Simulation summary

At the PBEsol+SOC level, Sb$_3$Se$_2$ (No. 166) (-3.6% isotropic strain within the (0001) plane) shows a volume of 26 Å³/atom.
According to HSE06, Hg$_4$S$_3$Se (No. 139) has a volume of 22 Å³/atom.
According to N12, La$_2$AsS (No. 123) has a volume of 27 Å³/atom.
According to PET-OMat-S (machine-learned potential), LaCo2Al (R-3m) has a volume of 19 Å³/atom.